First-principles data

* HfTi2Cr2N5 in R3m, -1.2% biaxial strain in the (10-10) plane: r²SCAN magnetic moment per atom 0.45 Bohr magnetons per atom
* Ni9AuSn2 in P4/mmm: r2SCAN+SOC magnetic moment per atom 0.21 Bohr magnetons per atom
* Fe₃Ni in R3̄m: r2SCAN+rVV10 magnetic moment per atom 2.25 Bohr magnetons per atom
* FeGa in Pm3̄m: GGA-PBEsol magnetic moment per atom 0.35 Bohr magnetons per atom
* MnRu5Si4 in P4/mmm: r2SCAN+rVV10 (remark: not the ground state) magnetic moment per atom 0.38 Bohr magnetons per atom
* LaFe₂AlO₆ in P4/mmm: r²SCAN magnetic moment per atom 0.70 Bohr magnetons per atom
* YCrO₃ in Pnma, +1.6% [100] uniaxial strain, lateral dimensions fixed: HSE (remark: not the ground state) magnetic moment per atom 0.60 Bohr magnetons per atom
* Cr₃Al₄In₄ in Cm: optB88-vdW (remark: not the ground state) magnetic moment per atom 0.66 Bohr magnetons per atom
* SrNi₂O₃ in Cmmm: r²SCAN (remark: doubtful) magnetic moment per atom 0.13 Bohr magnetons per atom
* cubic PuAl₃, under biaxial strain of +1.5% in the (001) plane: rVV10 magnetic moment per atom 0.00 Bohr magnetons per atom
* TiCoNi₂ in P4/mmm, at the lattice parameters of TiNi₂Pd: r²SCAN magnetic moment per atom 0.21 Bohr magnetons per atom
* Pb₂CoWO₆ in C2/m: MS2 magnetic moment per atom 0.30 Bohr magnetons per atom
* Ti₇FeN₂ in Fm3̄m: PBEsol+SOC (remark: not the ground state) magnetic moment per atom 0.18 Bohr magnetons per atom
* VHf₂SeS₅ in Cm, at a pressure of 3 GPa: r2SCAN+rVV10 magnetic moment per atom 0.12 Bohr magnetons per atom
* BaMn₂Ge₂ in I4/mmm, ferromagnetic: GGA-PBEsol magnetic moment per atom 0.84 Bohr magnetons per atom
* Fe₂Si in P3̄m1, -1.6% strain applied along the [0001] axis: r²SCAN (remark: doubtful) magnetic moment per atom 0.66 Bohr magnetons per atom